First-principles data

Formula	Symmetry	Method	Result
PaNCl	Pmmn	r2SCAN+rVV10	electron mass (along b) 2.4 m_e; electron mass (along a) 2.6 m_e; electron mass (along c) 5.1 m_e
C26H38N6Ni	#12	r2SCAN+rVV10	electron mass (at 2° from c) 5.4 m_e; electron mass (along b) 32 m_e; electron mass (at 2° from the normal to the bc plane) 41 m_e